Simulation summary

Formula	Space group	Case	Method	Remark	Result
cubic BAs	-	fluorine-for-arsenic substitution (F_As), q = +1, S = 1/2, F relaxed off-site, no electron-phonon scattering	r2SCAN + T-matrix and Boltzmann transport	this method missed its lab check on dopants that give free carriers; leaves out scattering by the defect's spin or reorientation; rough, as it's largely extrapolated to long waves	300 K lattice thermal conductivity at a defect density of 1E21 cm-3 30.3 W/m-K
amorphous Si3N4 film surface with NH2 and NH site densities of 4.3 and 4.3 nm⁻², respectively	-	reaction N-H* + HfCp(NMe2)3 → N-Hf(C5H5)(NMe2)2* + HNMe2 (HfCp(NMe2)3 = (cyclopentadienyl)tris(dimethylamido)hafnium) at a full inhibitor layer of pivalic acid (bound by tBuCOOH + NH2* → C5H9O2* + NH3; 3.4 per nm²), in-plane cell area 1.16 nm²	ωB97M-V//r2SCAN+rVV10	not checked against measurements; from a constrained structure, not a true saddle; its edge-sharing tetrahedra may be unusually reactive; one patch of a glass that a learned potential made; the slab has a lower form	ΔE_TS (vs. separated reactants) 9.23 eV; activation energy from the adsorbed state 10.10 eV; ΔE‡ shift of the TS level by the inhibitor (inhibited − uninhibited, best site on each) 9.77 eV
bare (111)-oriented rhodium surface	-	Al atom (bonded to 3 C, and to 3 Rh of the surface) of intact adsorbed AlMe3, adsorbed at an areal density of 1.01/nm²	r2SCAN ΔSCF on r2SCAN+rVV10 geometries	its lab check passed, but had no case like this; its calibration, in a metal, may not carry over	Al 2p3/2 binding energy (referenced to the Fermi level, calibrated to one measured line) 72.75 eV
bare (110)-oriented tungsten surface	-	intact adsorbed N2, adsorbed at an areal density of 0.88/nm²	r2SCAN on r2SCAN+rVV10 geometries	-	post-adsorption work function φ 4.92 eV
a-Al2O3 on SnO(001)	-	Al atom (bonded to 4 O at 1.85 to 1.98 Å and 1 Sn at 2.66 Å; 0.6 Å into the amorphous Al2O3 from the interface) in a stack	r2SCAN ΔSCF on HSE06+D3(BJ) geometries	atoms' shifts narrowly missed their lab check; one small model of the interface; the frozen core made Al's shifts 12% off in test molecules	Al 2p BE shift (reference: mean peak position inside the amorphous Al2O3 film) 0.09 eV
structural model 4 of SiO2 on (001)-oriented Si	-	Si atom (bonded to 4 O at 1.61 to 1.63 Å; 1.9 Å into the amorphous SiO2 from the interface) in a stack	r2SCAN ΔSCF on HSE06 geometries	atoms' shifts narrowly missed their lab check; one small model of the interface; the frozen core made Si's shifts 12% too large in test molecules; includes this model's interface dipole	Si 2p chemical shift from the average binding energy in the bulk-like region of the elemental Si 3.74 eV
pair of neutral Si and Ir atoms in vacuum	-	lowest state found, V(r)/(Z_1Z_2e²/4πε_0r)	scalar-relativistic r2SCAN	not checked against measurements; lacks spin-orbit coupling, which matters here	screening function of the repulsive pair potential at 1.5 Å 0.000591; screening function of the repulsive pair potential at 1.6 Å 0.000144; screening function of the repulsive pair potential at 1.8 Å -0.000415; screening function of the repulsive pair potential at 2 Å -0.000665
e + GaOF → O + GaF+ + 2e (dissociative ionization, gas phase)	-	-	B2GP-PLYP-D3(BJ)//ωB97X-D3(BJ)	not checked against measurements	reaction threshold energy from thermochemistry at 0 K 13.41 eV
low quartz (SiO2)	-	aluminum–aluminum defect pair (Al_Si–Al_Si), charge -1, spin 1/2, about C1 symmetry, nucleus: Si with 4 O at 1.58 to 1.63 Å, 3.59 Å from the atom with the most spin	PBEsol on HSE06 geometries	the isotropic part lacks core polarization	isotropic ²⁹Si hyperfine parameter A_iso 3.72 MHz; axial spin-dipolar term b of the ²⁹Si A-tensor (A∥ = a_iso + 2b) -0.50 MHz
SiO2 on biaxially strained Si0.5Ge0.5(001) (in-plane lattice constant of Si)	-	Si dangling bond (backed by two Si and one Ge, a model of the Pb1 centre) near the interface, at a depth of 1.0 Å in the Si0.5Ge0.5 from interface 1	HSE06	one site in one model; this method failed its lab check on Si and SiC	effective correlation energy U (negative for negative-U behavior), charge state 0 0.86 eV
the reaction BN* → B* + N* on Ir(211)	-	-	harmonic transition-state theory on r2SCAN+rVV10//rev-vdW-DF2	the same calculation in rev-vdW-DF2 missed its lab check on barriers; the barrier may be too low, as DFT didn't follow the whole path	200 °C forward rate constant, log10(k/s⁻¹) -0.6; 300 °C forward rate constant, log10(k/s⁻¹) 1.8; 400 °C forward rate constant, log10(k/s⁻¹) 3.4; log10 k_b (s⁻¹ per site, unit coverages) at 300 °C 0.2
silicon (111) surface, initially bare with a (2×2) adatom and rest-atom structure, with 7.8 × 10¹⁴ H atoms/cm² adsorbed	-	removal of one surface atom as SiH2(g), 1.53 nm² slab cell	r2SCAN+rVV10	not checked against measurements; a rebuilt layer, which a real surface needn't reach; an upper bound	ΔE_rem (minimum over sites found, any ligands supplied by the surface) 4.96 eV
amorphous In-Ga-Zn oxide (In:Ga:Zn = 1:1:2)	-	Zn atom (bonded to 3 O; to 4 O without the defect; 3.23 Å from the defect) at an O vacancy (charge 0; the missing O was bonded to 1 In, 1 Ga and 2 Zn; nearest metals Zn at 1.6 Å, In at 1.9 Å, Zn at 2.3 Å, Ga at 2.5 Å and Zn at 3.2 Å)	r2SCAN	not checked against measurements; a learned potential made the glass; it may ionize in a larger cell; includes a lasting rearrangement of the glass; with the core hole its sign may differ	Zn 1s binding energy shift in the initial-state approximation, relative to the Zn mean in the pristine film 0.83 eV; defect-induced initial-state shift in the Zn 1s binding energy of the same atom 0.67 eV
antipolar Pbca phase of ZrO2 with Zn substituted on 6.25% of the cation sites and 3.12% of the O sites vacant for charge compensation	-	zero stress, one Zr30Zn2O62 special quasirandom structure (SQS)	r2SCAN+rVV10	-	average Bader charge of Zn 1.38 e; average Bader charge of Zr 2.68 e; average Bader charge of O -1.34 e
gas-phase dissociation PGMEA⁺ (rearranged) → CH3OCH2CH(O)CH3⁺ (rearranged) + CH3CO	-	parent molecule: 1-methoxy-2-propyl acetate	ωB97M-V//ωB97X-D3(BJ)	not checked against measurements	fragmentation energy at 0 K 1.52 eV
pair of neutral Tc and Pt atoms in vacuum	-	lowest potential curve found, separated-atom asymptote set to zero	scalar-relativistic LDA	not checked against measurements; lacks spin-orbit coupling, which matters here	interaction energy ΔE_int at 1.8 Å -1.154 eV; interaction energy ΔE_int at 2 Å -4.706 eV; interaction energy ΔE_int at 2.2 Å -5.607 eV
gaseous PH2(NHMe)	-	name: (methylamino)phosphine	CCSD(T)//ωB97X-D3(BJ)	not checked against measurements	ionization energy without geometry relaxation 9.41 eV; adiabatic ionization energy (AIE) 8.25 eV
Ge DB backed by three Ge atoms near the Ge(001)/HfO2 interface	-	0.6 Å deep in Ge, interface 2, bottom Ge(001)/HfO2 interface	HSE06	one site in one model	spin-only total magnetic moment of the supercell, charge state +1 0.00 μ_B; distance from the Ge atom to its nearest bonded neighbour, Ge, charge state +1 2.395 Å; IAO atomic charge of Ge for the defect in charge state +1 0.20 e
gas-phase bond fission of WH2Cl yielding WHCl + H	-	-	CCSD(T)//ωB97X-D3(BJ)	not checked against measurements	BDE at 0 K 2.93 eV
vacuum-separated Hf0.5Zr0.5O2 (110) slab containing 6 cation planes and constructed from the tetragonal structure (space group P42/nmc)	-	indexed on a 3.6 × 3.6 × 5.2 Å cell, Hf and Zr in alternate planes, with 1 × (3 O replaced by 2 N) on each face per 26 Å² cell	HSE06 on r2SCAN+rVV10 geometries	not checked against measurements; the film left that phase as it relaxed, and what it became depends on the search; the k-mesh can miss a band edge	higher of the two faces' vacuum levels minus the valence band edge energy 7.54 eV; ionization energy (IE) on the side with the lower vacuum energy 7.49 eV; electron affinity (E_vac − E_C), higher-E_vac face 3.08 eV; χ (surface with lower E_vac) 3.02 eV; calculated energy gap (counting any surface states) 4.47 eV
aqueous conversion of [Ni(NH3)4(H2O)2]²⁺ (octahedral, triplet) to [Ni(NH3)4]²⁺ (square planar, singlet)	-	reaction balanced with liquid water	r2SCAN-D4/SMD//B3LYP-D4 with no outer waters	not checked against measurements	Gibbs energy change under standard-state conditions at 25 °C 40.4 kJ mol⁻¹
underdense amorphous InGaZnO4 of density 4.75 g/cm³	-	In atom (neighbours O at 2.05, 2.11, 2.12, 2.16 and 2.23 Å; nearest metal In at 3.28 Å; 4.94 Å from the defect) at an O vacancy (charge +1; the missing O was bonded to 1 In and 2 Zn; nearest metals In at 1.9 Å, Zn at 2.4 Å, Zn at 2.7 Å, Ga at 3.2 Å and Ga at 3.4 Å)	LAK on r2SCAN geometries	not checked against measurements; a learned potential made the glass; the isotropic part lacks core polarization; this form is never the stable one in HSE06	isotropic part of the ¹¹⁵In hyperfine tensor 153 MHz; principal hyperfine parameter A_ii of ¹¹⁵In (smallest in magnitude) 152 MHz; intermediate-magnitude principal value of the ¹¹⁵In hyperfine tensor 153 MHz; ¹¹⁵In A-tensor principal value (largest by absolute value) 155 MHz
Ru(0001), with a quarter layer of O in hcp hollows (2×2)	-	Cl atom (bonded to 3 Ru of the surface) of reacted SiMe3Cl (split into C3H9Si (on O) and Cl (on Ru)), coverage 0.99 per nm²	RPBE ΔSCF on r2SCAN+rVV10 geometries	its lab check passed, but had no case like this; other products may be lower	Cl 2p3/2 binding energy (referenced to the Fermi level, calibrated to one measured line) 198.62 eV
Pd5ZnP	P4/mmm	(100) single crystal, in-plane transport perpendicular to [010], fully diffuse surface scattering (p = 0)	r2SCAN + a Boltzmann size-effect model	not checked against measurements; its bulk resistivity comes from a calculation that missed its lab check	thin-film resistivity at 295 K and 5 nm thickness 18.0 μΩ·cm; thin-film resistivity at 295 K and 10 nm thickness 14.7 μΩ·cm; thin-film resistivity at 295 K and 20 nm thickness 12.7 μΩ·cm